Simulation summary

alpha-Al2O3 [No. 167], complex formed by oxygen-site chlorine and aluminum-site germanium, lowest formation energy configuration for each q by HSE (remark: not checked against measurements) → relaxation volume ΔV_rel of the -1 charge state, Fermi energy at the valence band edge 25.3 Å^3, charge-state -1 relaxation volume, Fermi level pinned to the conduction band edge 17.1 Å^3
the aqueous reaction H6F2O4Si4 (SMILES F[Si]1(F)O[SiH2]O[SiH2]O[SiH2]O1) + H3PO4 → SiF2(OP(O)(OH)2)(OSiH2OSiH2OSiH2OH), undissociated molecules at 1 mol/L in pure water, no explicit solvent by ωB97M-V/SMD//B3LYP-D4 (remark: checked against only a few measurements) → Gibbs free energy change for the reaction at 25 °C 35.2 kJ mol⁻¹, electronic reaction energy -21.5 kJ mol⁻¹
Al(CH3CH(CH2)CH3)3Cl* → Al(CH3CH(CH2)CH3)3* + Cl* on the Al-terminated NiAl(100) surface by rev-vdW-DF2 (remark: this method missed its lab check; no saddle was found on the path) → maximum energy along the proposed reaction path, relative to the adsorbed reactant 0.51 eV
IrSi [No. 62], migration of the cadmium interstitial, cell setting with b < a < c by RPBE on r2SCAN geometries (remark: not checked against measurements) → energy barrier for migration parallel to [010] 1.60 eV, migration barrier in all three dimensions 2.02 eV, solution energy at the highest saddle point, relative to bulk Cd 4.96 eV
mono-F-terminated Ge(111), one F per top-layer Ge, etch step (*Ge)3GeF + HCl(g) → (*Ge)2GeClF + *GeH (HCl breaking the Ge-Ge back bond), 1.25 nm² slab cell by r2SCAN+rVV10 (remark: not checked against measurements) → initial-state adsorption energy E_ads (negative values indicate binding) -0.17 eV, ΔE_rxn (separated reactants → product) 0.20 eV
Ir(111) (clean surface), ordered monolayer of the alkyne C20H38 (R-C≡CH → RCC* + ½ H2, R = octadecyl), 4.49 molecules/nm², 2 per cell by r2SCAN+rVV10 on rev-vdW-DF2 geometries (remark: this kind of calculation missed its lab check; such changes were mostly too negative) → coating-induced work function change -2.25 eV
Pt_Si near the Si3N4/Si(001) interface, 3.9 angstroms inside the silicon from interface 1 by r²SCAN (remark: one site in one model; shallow levels aren't counted) → preferred charge state for a Fermi level at the Si valence-band edge 0.00 e, q(EF = EC), Si -1 e
amorphous In-Ga-Zn-O (In:Ga:Zn = 3:1:1), Ga atom (bonded to 4 O at 1.79 to 1.87 Å), quenched structure 8, no defects by r2SCAN with semicore states (remark: such values missed their lab check; a learned potential made the glass) → ⁷¹Ga quadrupolar coupling constant C_Q 13.2 MHz
α-cristobalite SiO2(101) with single silanols (one OH per surface Si) at 4.9 per nm², reaction O-H* + SbBr3 → O-SbBr2* + HBr (first ligand exchange), in-plane supercell area 1.63 nm² by transition-state theory on ωB97M-V//r2SCAN+rVV10 (remark: r2SCAN+rVV10 missed its lab check on barriers; a higher saddle may lie on the way; the products lie above the transition state) → log₁₀ of the first-order rate constant for reaction from the adsorbed state, in s⁻¹, at 300 °C 5.5, log₁₀ of the first-order rate constant for reaction from the adsorbed state, in s⁻¹, at 400 °C 6.5
PtSi [No. 62], free-standing [001] NW (diameter 0.95 nm), longitudinal transport at 300 K, one 28-atom Pt14Si14 unit per period by PBEsol + non-self-consistent spin-orbit coupling on rescaled r2SCAN geometries (remark: not checked against measurements; partly reconstructed from the ideal cut; gapped, so only thermal carriers conduct and the value is very unsure) → conductance in the ballistic limit 0.660 G₀, ballistic electrical conductance divided by cross-section area 0.0727 ×10¹⁵ S/m², bulk-normalized ballistic conductance per area 0.186, bulk-normalized conductivity (CRTA, same τ as bulk) 0.0373
P-substituted Si site at the tetragonal MoSi2(110)–β-Si3N4(0001) coincidence-lattice interface, areal solute density 1/0.53 nm⁻², commensurate 3:1 surface cells, θ = 29.9°, ε(Si3N4) = 3.1%, 2.8% by GGA-PBEsol (remark: not checked against measurements; an idealized interface, with no sites tried inside the Si3N4) → solute segregation energy to the energetically preferred site from a substitutional site in bulk MoSi2 (negative if bound) -0.68 eV
amorphous In-Ga-Zn-O (In:Ga:Zn = 5:1:6), Zn atom (bonded to 4 O; to 5 O without the defect; 3.45 Å from the defect) at an O vacancy with one H 2.5 Å away (charge -1; as H on metal; the missing O was bonded to 2 In and 2 Zn; the metals nearest to the vacant site are In at 1.6 Å, In at 1.9 Å, In at 2.5 Å, Zn at 2.5 Å and Zn at 2.8 Å) by LAK on r2SCAN geometries (remark: such values missed their lab check; a learned potential made the glass; it may ionize in a larger cell; metals trap two of the electrons, and in HSE06 such forms are almost never as stable as charge +1; includes a lasting rearrangement of the glass) → zinc-67 quadrupolar coupling C_Q 17.4 MHz
monoclinic ZrO2 [P21/c], Hf on Zr's site next to N on O's site, charge 0, spin 1/2, on the O site with 3 Zr at a mean 2.09 Å, about C1 symmetry, nucleus: O with 3 Zr at 2.17 to 2.27 Å and 1 Hf at 2.24 Å, 2.96 Å from the atom with the most spin by DD-PBE0 on HSE06 geometries (remark: this charge is never the stable one) → Fermi contact hyperfine coupling a_iso of ¹⁷O -4.89 MHz, ¹⁷O anisotropic HFCC A_aniso (A∥ = A_iso + 2A_aniso) -2.42 MHz, ¹⁷O quadrupolar coupling constant CQ -0.84 MHz, N↑ − N↓ in the atom's Voronoi cell 0.014 electrons
bare Cu(111), C atom (bonded to H, 2 C and Sc, and to Cu of the surface) of intact adsorbed ScCp3, coverage 1.14 per nm² by RPBE ΔSCF on r2SCAN+rVV10 geometries (remark: not checked against measurements; partly dissociated, with a bond stretched by over 18%) → core-level C 1s binding-energy shift (relative to C bonded to H, 2 C and Sc in gaseous ScCp3, after adding the adsorbate-free surface's work function) -0.78 eV
zinc-blende GaAs, complex formed by arsenic-site selenium and a vacancy on the arsenic sublattice, total spin moment of 1 μB in the -1 charge state and 0 μB in the -2 charge state, with a metastable structure in the -1 charge state by DD-r2SCAN (remark: one charge is never the lowest (negative U); the same atoms are lower as another defect; it has rearranged away from the named sites; such values missed their lab check) → vertical emission energy for radiative capture of an electron by the defect in charge state -1 0.60 eV, vertical electron photoionization energy of the defect in charge state -2 0.84 eV, vertical luminescence energy for valence-band hole capture, initial defect charge -2 0.51 eV, E_abs for hole photoemission to the valence band from q = -1 (vertical) 0.75 eV
(110) surface of silicon with every outermost atom terminated by a single hydrogen atom, etch step (*Si)(*SiH)2SiBr + HBr(g) → (*SiH)2SiBr2 + *SiH (HBr breaking the Si-Si back bond), A_cell = 1.25 nm² by r2SCAN+rVV10 (remark: its k-points omit Γ, so the gap may be too wide) → highest occupied level of the slab relative to the vacuum level before reaction -5.47 eV, energy of the lowest unoccupied state of the initial slab, referenced to vacuum -3.39 eV
clean rutile GeO2(110) surface, etch step *GeBr2 + HBr(g) → *GeBr2-Br + H (on 1 O) (HBr splitting its H-Br bond; once the site has reacted with 2 HBr), A_cell = 1.07 nm² by r2SCAN+rVV10 (remark: sensitive to the slab's thickness) → Ge-Br distance at the transition state (a bond that the reaction forms) 2.97 Å, scissile Br–H bond length in the transition structure 1.74 angstrom, lower bound on the imaginary frequency of the transition state 275 cm⁻¹
extra C atom at an interstitial site near the amorphous HfO2/amorphous InGaZn4O7 interface, 4.3 Å into the amorphous HfO2 from interface 1, bonded to 3 O at charge +4, bonded to 1 Hf + 2 O at charge +2 by HSE (remark: one site in one model; one charge is only metastable; includes a wider rearrangement of the stack; not converged with the cell's size; this method missed its lab check) → +4/+2 CTL referenced to the VBM of amorphous HfO2 3.08 eV, depth of the (+4/+2) defect level below the conduction band edge of amorphous HfO2 2.47 eV
single interstitial Y atom in a-In2O3, EF at midgap by PBEsol on r2SCAN geometries (remark: not checked against measurements; a learned potential made the glass) → preferred charge state 3 e
hydroxylated bixbyite In2O3(111) surface with 3.4 bridging OH groups per nm², Cl atom (in AlCl2; bonded to Al; accepting an H bond from O) of the adsorbed product of the step O-H* + AlCl3 → O-AlCl2* + HCl, 0.56 nm⁻² coverage by HSE06 ΔSCF on r2SCAN+rVV10 geometries (remark: not checked against measurements; the product may have lower forms) → ΔBE(Cl 2p3/2) vs. Cl bonded to Al in AlCl3(g) -2.79 eV
bare C54-TiSi2(001), intact adsorbed TiI4, coverage 0.64 per nm² by r2SCAN on r2SCAN+rVV10 geometries (remark: the thin slab distorts; the surface is metastable, as it has a lower form; partly dissociated, with a bond stretched by over 18%) → work function of the adsorbate-covered surface 4.23 eV
a single Cl adatom on W(100) by transition-state theory on RPBE with r2SCAN+rVV10's prefactor (remark: the same calculation in r2SCAN+rVV10 missed its lab check on barriers; the search for paths was incomplete) → hopping rate per path in the easiest direction at 25 °C 1.8e+08 s⁻¹, hopping rate per path in the easiest direction at 100 °C 1.4e+09 s⁻¹, hopping rate per path in the easiest direction at 250 °C 1.5e+10 s⁻¹, hopping rate per path in the easiest direction at 400 °C 5.7e+10 s⁻¹
hydroxylated hexagonal La2O3(0001), with 10.0 OH per nm², loss peak (mostly the O-H stretch of OH bonded to three La) in the infrared difference spectrum (after less before, reacting groups only, field normal to the surface, 20 cm-1 line width) of the step O-H* + SiMe3(NMe2) → O-SiMe3* + HNMe2, 1.2 nm² cell by r2SCAN+rVV10 (remark: not checked against measurements; one of several forms of this termination; the product may have lower forms) → IIR lost per cell (one line of equal height) 7.6 km/mol
gaseous GeCl3(NHMe), name: trichloro(methylamino)germane by G0W0@ωB97X-D3(BJ)//ωB97X-D3(BJ) → vertical ionization energy from occupied level 7 (counted from the HOMO, degenerate levels as one) 14.3 eV, vertical ionization energy from occupied level 8 (counted from the HOMO, degenerate levels as one) 15.2 eV, vertical ionization energy from occupied level 9 (counted from the HOMO, degenerate levels as one) 15.7 eV, vertical ionization energy from occupied level 10 (counted from the HOMO, degenerate levels as one) 16.8 eV, vertical ionization energy from occupied level 11 (counted from the HOMO, degenerate levels as one) 18.6 eV